Simulation summary

DFT (r2SCAN) run on orthorhombic CrRh6Zn5 (Cmmm) finished: product of resistivity and electron mean free path along the least favourable axis = 14.8 ×10⁻¹⁶ Ω m², current spin polarization = -23 %
DFT (r2SCAN) run on orthorhombic SrCa3Mg3 (Cmmm) finished: electric field gradient Vzz at Sr = -2.32 ×10²¹ V/m², asymmetry parameter η of the Sr EFG tensor = 0.82, absolute value of eQV_zz/h at the strontium nucleus = 17.1 MHz, highest NQR transition frequency for Sr = 2.69 MHz